formula, symmetry, functional, calculated bandgap [eV]
Al₄As₃P, P4̄3m, GW (G0W0@PBEsol), 1.84
Ti₂CN, R3̄m, DFT (LDA), 0.00